First-principles data

compound & space group & method & result \\
\hline
Sr$_5$PbTe$_6$ & #12 & r²SCAN+rVV10 shifted to the HSE06 gap & refractive index at long wavelengths 2.52; electronic permittivity 6.35; refractive index at 589 nm 2.75; birefringence at long wavelengths 0.002; birefringence at 589 nm 0.004; Abbe number 8.6 \\
Ca$_2$(CN$_2$)F$_2$ & #164 & r²SCAN shifted to the HSE06 gap & refractive index at long wavelengths 1.68; electronic permittivity 2.83; refractive index at 589 nm 1.70; birefringence at long wavelengths 0.339; birefringence at 589 nm 0.367; Abbe number 42 \\
Rb3Np3ZrS8 & R-3m & r²SCAN+rVV10 shifted to the HSE06 gap & refractive index at long wavelengths 2.55; electronic permittivity 6.50; refractive index at 589 nm 2.62; birefringence at long wavelengths 0.620; birefringence at 589 nm 0.631; onset of direct absorption at 1 per μm 1.07 eV \\
K$_3$Tl(SeO$_4$)$_2$ & #164 & r²SCAN shifted to the HSE06 gap & refractive index at long wavelengths 1.71; electronic permittivity 2.93; refractive index at 589 nm 1.74; birefringence at long wavelengths 0.038; birefringence at 589 nm 0.041; Abbe number 32 \\